crystal & space group & theory & remark & result & lab value \\
\hline
zinc blende SiGe & F$\bar{4}$3m, #216 & PBE & - & VRH shear modulus G 56.01 GPa; E$_{VRH}$ 134.1 GPa; elastic stiffness c11 130.3 GPa; elastic stiffness c12 45.66 GPa; elastic stiffness c44 67.55 GPa; isotropic Poisson ratio (VRH) 0.197 & - \\
tantalum niobium nitride (TaNbN$_{2}$) & P321, #150 & PET-OMAD-S (machine-learned potential) & - & VRH shear modulus G 163.6 GPa; E$_{VRH}$ 411.5 GPa; elastic stiffness c11 460.7 GPa; elastic stiffness c12 209.4 GPa; elastic stiffness c13 151.6 GPa; elastic stiffness c33 605.1 GPa & - \\
Ti$_{2}$N$_{2}$S & Cmc2$_{1}$, #36 & MACE-MPA-0 (machine-learned potential) & - & VRH shear modulus G 17.20 GPa; E$_{VRH}$ 40.48 GPa; highest zone-center phonon frequency of the computed cell 643.6 cm-1 & - \\
scandium indium nitride (Sc$_{4}$InN$_{5}$) & I4/mmm, #139 & PBE & - & VRH shear modulus G 133.8 GPa; E$_{VRH}$ 324.8 GPa; elastic stiffness c11 390.1 GPa; elastic stiffness c12 73.51 GPa; elastic stiffness c13 112.2 GPa & - \\
EuAg4Au & Cmmm & MACE-MPA-0 (machine-learned potential) & - & VRH shear modulus G 25.79 GPa; E$_{VRH}$ 68.28 GPa; highest zone-center phonon frequency of the computed cell 169.9 cm-1; ΔE$_{mix}$ vs. P6/mmm EuAu$_{5}$ and P6/mmm EuAg$_{5}$ -16.55 meV atom⁻¹; isotropic Poisson ratio (VRH) 0.324; aggregate compressional wave velocity V$_{P}$ 3.175 km s⁻¹ & - \\
Li$_{4}$Ag$_{2}$InBi intermetallic & R3m, #160 & MACE-MPA-0 (machine-learned potential) & - & VRH shear modulus G 13.78 GPa; E$_{VRH}$ 36.60 GPa; elastic stiffness c11 71.85 GPa; elastic stiffness c12 23.08 GPa; elastic stiffness c13 13.23 GPa; elastic stiffness c33 75.82 GPa & - \\
Y2Pt2BiSb & R3m & PBE & doubtful & VRH shear modulus G 42.61 GPa; E$_{VRH}$ 110.9 GPa; elastic stiffness c11 149.8 GPa; elastic stiffness c12 64.93 GPa; elastic stiffness c13 63.87 GPa; elastic stiffness c33 151.2 GPa & - \\
Eu$_{3}$Ni$_{4}$In$_{4}$ intermetallic & I$\bar{4}$3m, #217 & PET-OMat-S (machine-learned potential) & - & VRH shear modulus G 20.62 GPa; E$_{VRH}$ 55.89 GPa; elastic stiffness c11 81.41 GPa; elastic stiffness c12 55.95 GPa; elastic stiffness c44 28.48 GPa; isotropic Poisson ratio (VRH) 0.355 & - \\
Cd$_{4}$Hg$_{2}$Se$_{5}$S & P3m1, #156 & Stillinger-Weber (force field) & - & VRH shear modulus G 27.64 GPa; E$_{VRH}$ 70.86 GPa; elastic stiffness c11 94.21 GPa; elastic stiffness c12 35.41 GPa; elastic stiffness c13 32.66 GPa; elastic stiffness c33 97.41 GPa & - \\
Fe3Ni2 & C2/m & EAM (force field) & - & VRH shear modulus G 43.04 GPa; E$_{VRH}$ 117.1 GPa; isotropic Poisson ratio (VRH) 0.361; aggregate compressional wave velocity V$_{P}$ 4.873 km s⁻¹; transverse sound velocity v$_{t}$ of the polycrystalline aggregate 2.275 km s⁻¹; θ$_{D}$^el 339.0 K & Fe0.60Ni0.40 (alloy, Fm-3m): shear modulus 72 GPa (paramagnetic-state modulus) \\
CdHgSeTe & P3m1, #156 & PBEsol & doubtful & VRH shear modulus G 12.92 GPa; E$_{VRH}$ 35.39 GPa; elastic stiffness c11 62.35 GPa; elastic stiffness c12 39.72 GPa; elastic stiffness c13 31.38 GPa; elastic stiffness c33 76.83 GPa & - \\
Ga$_{2}$TeSe & P$\bar{6}$m2, #187 & PBE+D3(BJ) & - & VRH shear modulus G 17.53 GPa; E$_{VRH}$ 43.67 GPa; elastic stiffness c11 80.25 GPa; elastic stiffness c12 20.54 GPa; elastic stiffness c13 10.28 GPa; elastic stiffness c33 36.61 GPa & - \\
indium gallium aluminum nitride (InGaAlN$_{3}$) & P3m1, #156 & PET-OMAD-S (machine-learned potential) & - & VRH shear modulus G 78.45 GPa; E$_{VRH}$ 203.1 GPa; elastic stiffness c11 283.6 GPa; elastic stiffness c12 104.9 GPa; elastic stiffness c13 89.21 GPa; elastic stiffness c33 349.6 GPa & - \\
Al$_{3}$InAsSb$_{3}$ & Pm, #6 & PET-OMAD-S (machine-learned potential) & - & VRH shear modulus G 26.63 GPa; E$_{VRH}$ 67.83 GPa; highest zone-center phonon frequency of the computed cell 333.9 cm-1; ΔE$_{mix}$ vs. Amm2 Al$_{4}$AsSb$_{3}$ and Amm2 In$_{4}$AsSb$_{3}$ 9.910 meV atom⁻¹; isotropic Poisson ratio (VRH) 0.273; Vickers hardness (empirical model) 4.022 GPa & - \\
Ti$_{4}$V$_{4}$Mn$_{4}$FeCo$_{3}$ & I4mm, #107 & SevenNet-0 (machine-learned potential) & - & VRH shear modulus G 41.50 GPa; E$_{VRH}$ 117.4 GPa; highest zone-center phonon frequency of the computed cell 313.9 cm-1; ΔE$_{mix}$ vs. P4mm TiVMnFe and P4mm TiVMnCo 8.919 meV atom⁻¹; isotropic Poisson ratio (VRH) 0.415; aggregate compressional wave velocity V$_{P}$ 6.340 km s⁻¹ & - \\
sodium lithium tantalum oxide (NaLiTa$_{2}$O$_{6}$) & R3, #146 & PBEsol & - & VRH shear modulus G 81.77 GPa; E$_{VRH}$ 200.2 GPa; highest zone-center phonon frequency of the computed cell 926.3 cm-1; ΔE$_{mix}$ vs. R3c LiTaO$_{3}$ and R3c NaTaO$_{3}$ 18.6 meV atom⁻¹; isotropic Poisson ratio (VRH) 0.224; aggregate compressional wave velocity V$_{P}$ 5.673 km s⁻¹ & - \\
Hf$_{2}$SnSiO$_{8}$ & I$\bar{4}$m2, #119 & PBE & doubtful & VRH shear modulus G 64.76 GPa; isotropic Poisson ratio (VRH) 0.349; aggregate compressional wave velocity V$_{P}$ 6.263 km s⁻¹; transverse sound velocity v$_{t}$ of the polycrystalline aggregate 3.015 km s⁻¹; θ$_{D}$^el 437.5 K & - \\
Sn$_{2}$Ge$_{3}$SeTe$_{4}$ & Cm, #8 & PET-OMAD-S (machine-learned potential) & - & VRH shear modulus G 21.85 GPa; E$_{VRH}$ 54.83 GPa; isotropic Poisson ratio (VRH) 0.255; aggregate compressional wave velocity V$_{P}$ 3.245 km s⁻¹; transverse sound velocity v$_{t}$ of the polycrystalline aggregate 1.861 km s⁻¹; θ$_{D}$^el 203.9 K & - \\
magnesium manganese tin germanide (MgMn$_{6}$SnGe$_{5}$) & P$\bar{6}$m2, #187 & PET-OMat-S (machine-learned potential) & - & VRH shear modulus G 68.07 GPa; E$_{VRH}$ 167.9 GPa; highest zone-center phonon frequency of the computed cell 324.5 cm-1; ΔE$_{mix}$ vs. P6/mmm MgMn$_{6}$Sn$_{6}$ and P6/mmm MgMn$_{6}$Ge$_{6}$ 21.61 meV atom⁻¹; isotropic Poisson ratio (VRH) 0.234; aggregate compressional wave velocity V$_{P}$ 5.210 km s⁻¹ & - \\
potassium bismuth tin sulfide (K$_{2}$Bi$_{2}$SnS$_{6}$) & P$\bar{3}$1m, #162 & MACE-MPA-0 (machine-learned potential) & - & VRH shear modulus G 12.68 GPa; E$_{VRH}$ 32.76 GPa; highest zone-center phonon frequency of the computed cell 264.1 cm-1; isotropic Poisson ratio (VRH) 0.292; aggregate compressional wave velocity V$_{P}$ 3.214 km s⁻¹; transverse sound velocity v$_{t}$ of the polycrystalline aggregate 1.741 km s⁻¹ & - \\
CsKRb$_{2}$Zr$_{2}$F$_{12}$ & P3m1, #156 & PET-MAD-S 1.6 (machine-learned potential) & - & VRH shear modulus G 13.75 GPa; E$_{VRH}$ 35.40 GPa; highest zone-center phonon frequency of the computed cell 564.9 cm-1; ΔE$_{mix}$ vs. P$\bar{3}$m1 CsRbZrF$_{6}$ and P$\bar{3}$m1 KRbZrF$_{6}$ 2.221 meV atom⁻¹; isotropic Poisson ratio (VRH) 0.287; aggregate compressional wave velocity V$_{P}$ 3.410 km s⁻¹ & - \\
W3SiC4 & P-43m & PET-OMat-S (machine-learned potential) & - & VRH shear modulus G 44.89 GPa; E$_{VRH}$ 126.6 GPa; highest zone-center phonon frequency of the computed cell 726.2 cm-1; ΔE$_{mix}$ vs. F$\bar{4}$3m SiC and F$\bar{4}$3m WC 169.9 meV atom⁻¹; isotropic Poisson ratio (VRH) 0.410; aggregate compressional wave velocity V$_{P}$ 5.305 km s⁻¹ & - \\
Si$_{3}$C$_{2}$Ge & C2, #5 & PBEsol & - & VRH shear modulus G 111.8 GPa; E$_{VRH}$ 269.1 GPa & - \\
L10 NiPd & - & EAM (force field) & - & VRH shear modulus G 49.43 GPa; E$_{VRH}$ 134.1 GPa; elastic stiffness c11 227.1 GPa; elastic stiffness c12 94.85 GPa; elastic stiffness c13 140.9 GPa; elastic stiffness c33 188.5 GPa & - \\